Simulation summary

crystal  symmetry  theory  energy of formation [eV per atom]
NiAs-type IrSn  No. 194  r²SCAN+rVV10  -0.26
orthorhombic ZrMo₂O₈  -  r2SCAN meta-GGA  -2.53
Sr₄Zr₃TiO₁₂  No. 123  HSE06 hybrid DFT  -3.33
Ca₃In₂O₆  No. 26  HSE06 hybrid DFT  -2.36
Cu2CdSiTe2S2  C2  HSE06 hybrid DFT  -0.45
ZrTaPt₆  No. 194  r2SCAN meta-GGA  -0.91
LaRhGa₄Ge₂  No. 166  r2SCAN meta-GGA  -0.45
MoSi2-type Ti₂Zn  -  r2SCAN meta-GGA  -0.18
PtGeSe  Pca21  r²SCAN+rVV10  -0.63
Cd₃Zn₂TeSe₄  No. 5  r²SCAN+rVV10  -0.71
PmZn₃  No. 194  r2SCAN meta-GGA  -0.34
stannite CuZn₂InSe₄  -  r2SCAN meta-GGA  -0.70
KTaS₅  No. 14  r²SCANh  -0.97
Cu2SnSe2S  Cc  r2SCAN meta-GGA  -0.37
GaSiO3  C2/c  r²SCANh  -2.49
HfTeO5  P21/c  r2SCAN meta-GGA  -2.15